Computed values

Within DFT-r2SCAN, a near-interface As vacancy at Al₂O₃ on cation-terminated In₀.₅Ga₀.₅As(001) (2.0 Å into In₀.₅Ga₀.₅As from interface 1 (cation-terminated top (001) face of In₀.₅Ga₀.₅As, in contact with Al₂O₃)) (remark: one site in one model; one charge is only metastable; includes a wider rearrangement of the stack; the same calculation in HSE06 missed its lab check) is found to have a -1/-3 trap level above the In₀.₅Ga₀.₅As valence band edge of 1.24 eV and a -2/-3 trap level above the In₀.₅Ga₀.₅As valence band edge of 0.96 eV.